Simulation summary

The band of the antisymmetric Ge-Si stretch of Si bonded to two Cl and two Ge (one mode per cell) at the reacting site after the step SiCl2(g) → SiCl2* (at the two atoms of one dimer (bare Ge and bare Ge)) on (001) face of silicon (2×1 structure, rest of the surface covered with H) (2.4 nm² cell) was studied in GGA-PBEsol (remark: not checked against measurements; the product may have lower forms), where its integrated IR absorption intensity per cell, polarised along the surface normal equals 0.0 km/mol.

Within optB88-vdW//rev-vdW-DF2, CH2OH* → HCHO* + H* on the Si-terminated tetragonal WSi2(112) surface (remark: not checked against measurements) is found to have a ΔrE for separately adsorbed species of -0.76 eV.